DFT results

1. CCaO₃ [No. 44]: RPA@r2SCAN E_form -2.4 eV per atom [experiment: CCaO3 (calcite, R-3c): formation enthalpy = -1206.9 kJ/mol]
2. W2IrAg [Pmmm]: vdW-DF3-opt2 E_form 0.2 eV per atom
3. C₅GeSi₄ [No. 82]: DFT (LDA) (remark: doubtful: it includes the strain energy of another functional's geometry) E_form -0.2 eV per atom
4. Cd₇S₄Te₃ [No. 160]: DFT (LDA) (remark: doubtful: it includes the strain energy of another functional's geometry) E_form -0.5 eV per atom